Simulation summary

Task: estimate the r2SCAN+rVV10 result for OH adsorbed on amorphous Al2O3 with 7.2 OH per nm² (coverage 0.90 × 10¹⁴ cm⁻², molecular state) (remark: one small patch, and a learned potential made the glass; the surface is metastable, as it has a lower form; at best metastable, as a reacted form is lower in r2SCAN+rVV10).
Answer: distortion energy of the surface on adsorption 0.45 eV, molecular deformation energy on adsorption 0.00 eV, interaction term of the adsorption energy, with adsorbate and surface in their deformed geometries -1.55 eV, adsorption energy contribution from nonlocal vdW correlation -0.09 eV, zero-point energy change upon adsorption (ΔZPE) 0.12 eV and top harmonic vibrational wavenumber of the adsorbate 3769 cm^-1